{"compound": "monoclinic In2GaAlSbAs3", "space_group": "Cm, No. 8", "method": "r2SCAN", "remark": "doubtful: it includes the strain energy of another functional's geometry", "energy of mixing from In2GaAlSb4 and In2GaAlAs4 in the Cm structure [meV/atom]": 36.40}